DFT (PBEsol) predicts that BNbO4 [I41/amd] (+3% shear strain between [110] and [001]) has a hole effective mass (harmonic mean over directions) of 1.889 m₀. r2SCAN+rVV10 predicts that weberite-type TaY$_3$O$_7$ [C222$_1$, orthorhombic] has a hole effective mass (harmonic mean over directions) of 1.888 m₀. DFT (PBEsol) gives Sc2GaN3 [Cm] (on the lattice of In2GaN3) a hole effective mass (harmonic mean over directions) of 1.558 m₀. DFT (PBEsol) predicts that barium dichloride (BaCl$_2$) [P$\bar{6}$2m, hexagonal] (uniaxial strain ∥ [11$\bar{2}$0]: -1.5%, transverse dimensions constant) has a hole effective mass (harmonic mean over directions) of 1.069 m₀, a strain energy E$_s$ of 1.231 meV per atom and a σ (uniaxial, tension positive) of -0.955 GPa. DFT (PBE) predicts that AuNaCs$_2$Cl$_6$ [I4/mmm, tetragonal] ((110) in-plane biaxial strain of +2.4%) has a hole effective mass (harmonic mean over directions) of 2.576 m₀, a strain energy E$_s$ of 1.825 meV per atom and a mean in-plane stress (negative in compression) of 0.518 GPa. rev-vdW-DF2 predicts that GeBi3SbTe7 [P3m1] (+2.4% uniaxial strain along [11-20], other dimensions held) (remark: doubtful: the gap is so narrow that the bands may be inverted) has a hole effective mass (harmonic mean over directions) of 0.087 m₀. optB88-vdW gives ordered W$_{0.5}$Mo$_{0.5}$Te$_2$ [P$\bar{6}$m2, hexagonal] (remark: doubtful) a hole effective mass (harmonic mean over directions) of 1.251 m₀. PBE+D3(BJ) predicts that LiBaTeF [P4/nmm, tetragonal] has a hole effective mass (harmonic mean over directions) of 0.658 m₀, a shear modulus (VRH average) of 25.17 GPa, a VRH Young's modulus of 63.02 GPa, a C$_{11}$ of 83.72 GPa and a C$_{12}$ of 22.23 GPa. DFT-LDA gives ScGaO3 [R32] (remark: doubtful) a hole effective mass (harmonic mean over directions) of 1.396 m₀. RPBE predicts that Sb2Sn2O7 [Fd-3m] has a hole effective mass (harmonic mean over directions) of 2.724 m₀. DFT (PBEsol) gives trisodium antimonate (Na$_3$SbO$_4$) [P$\bar{4}$3n, cubic] ((111) in-plane biaxial strain of +2%) a hole effective mass (harmonic mean over directions) of 3.178 m₀, a strain energy E$_s$ of 1.059 meV per atom and a mean in-plane stress (negative in compression) of 0.585 GPa. optB88-vdW predicts that SnHfCa$_2$O$_6$ [Fm$\bar{3}$m, cubic] (under an applied pressure of 4.5 GPa) has a hole effective mass (harmonic mean over directions) of 1.201 m₀. r2SCAN meta-GGA predicts that ordered Sn$_{0.75}$Ge$_{0.25}$O [P2$_1$, monoclinic] (remark: doubtful) has a hole effective mass (harmonic mean over directions) of 1.129 m₀. DFT (PBEsol) predicts that W$_2$AlCuO$_8$ [C2/c, monoclinic] has a hole effective mass (harmonic mean over directions) of 2.489 m₀. DFT (PBE) gives a nanosheet of ReWNbS$_6$ (isotropic in-plane strain of +3.6%) a hole effective mass (harmonic mean over directions) of 2.096 m₀, a strain energy E$_s$ of 35.88 meV per atom and a mean normal membrane stress (tension positive) of 5.135 N/m. DFT (PBEsol) gives ZrGeSiO$_6$ [P2, monoclinic] (remark: doubtful) a hole effective mass (harmonic mean over directions) of 2.598 m₀. RPBE predicts that ScSi$_2$NbO$_8$ [I$\bar{4}$m2, tetragonal] has a hole effective mass (harmonic mean over directions) of 2.532 m₀. DFT (PBE) gives GeSi$_2$O$_6$ [C222, orthorhombic] (remark: doubtful) a hole effective mass (harmonic mean over directions) of 3.066 m₀. DFT-LDA predicts that Sc2GeSnO7 [Cm] (remark: doubtful) has a hole effective mass (harmonic mean over directions) of 3.973 m₀. DFT (PBE) predicts that pyrochlore silver tantalate [Fd$\bar{3}$m, cubic] ((110) in-plane biaxial strain of +1.2%) (remark: doubtful) has a hole effective mass (harmonic mean over directions) of 1.111 m₀. GFN1-xTB (tight binding) gives Mo3WSe8 [Imm2] (+2.4% biaxial strain in the (010) plane) a hole effective mass (harmonic mean over directions) of 0.897 m₀, a strain energy E$_s$ of 11.12 meV per atom and a mean in-plane stress (negative in compression) of 3.640 GPa. DFT (PBE) predicts that H$_2$ZrMoO$_6$ [R$\bar{3}$, rhombohedral] has a hole effective mass (harmonic mean over directions) of 0.710 m₀. mBJ gives Ga$_3$ScO$_6$ [Cm, monoclinic] ((001) in-plane biaxial strain of +2%) (remark: doubtful) a hole effective mass (harmonic mean over directions) of 1.574 m₀. r2SCAN meta-GGA gives ordered Ba$_{0.5}$Ca$_{0.5}$TiO$_3$ [Fm$\bar{3}$m, cubic] ((111) in-plane biaxial strain of -1.5%) (remark: doubtful: the result may have an error that comes from the set-up or the analysis) a hole effective mass (harmonic mean over directions) of 1.166 m₀. GLLB-SC gives SnTiBa$_2$O$_6$ [Amm2, orthorhombic] (under uniaxial strain of +1.6% in the [100] direction) (remark: doubtful) a hole effective mass (harmonic mean over directions) of 1.337 m₀. r2SCAN meta-GGA predicts that BiGa2N3 [Cm] has a hole effective mass (harmonic mean over directions) of 1.432 m₀. DFT (PBE) predicts that a nanosheet of Sn$_3$Se$_5$S (isotropic in-plane strain of +1%) has a hole effective mass (harmonic mean over directions) of 0.415 m₀, a strain energy E$_s$ of 1.720 meV per atom and a mean normal membrane stress (tension positive) of 0.723 N/m. MS2 predicts that HgLi$_2$GeO$_4$ [C222$_1$, orthorhombic] (remark: doubtful) has a hole effective mass (harmonic mean over directions) of 1.962 m₀. DFT (PBE) gives Mg$_2$GeZnO$_4$ [P4mm, tetragonal] a hole effective mass (harmonic mean over directions) of 1.537 m₀. DFT (PBEsol) predicts that NbTaLiAgO$_6$ [R3, rhombohedral] (remark: doubtful) has a hole effective mass (harmonic mean over directions) of 2.077 m₀. DFT-LDA predicts that Ge$_2$In$_2$O$_5$ [P$\bar{3}$m1, trigonal] (remark: doubtful: the gap is so narrow that the bands may be inverted) has a hole effective mass (harmonic mean over directions) of 1.118 m₀. rev-vdW-DF2 predicts that Ge2SbGaS5 [P3m1] (remark: doubtful: the gap is so narrow that the bands may be inverted) has a hole effective mass (harmonic mean over directions) of 0.466 m₀.